## polar Pca2_1 HfO2(111) slab between the (0001) faces of two ruthenium electrodes shorted together, 6 cation planes thick, hcp Ru strained to fit the film, abrupt single-domain model, polarization counted from cubic fluorite, polarized from bottom to top, with one O vacancy just under cation plane 2 from the bottom (by its place in the cubic fluorite), on a site that is fourfold in the bulk, one per 45 Å², neutral cell
r²SCAN+rVV10 results
remark: not checked against measurements
relaxed d_min(vac–O): 2.19 Å
relaxed d_min(vac–Hf): 2.23 Å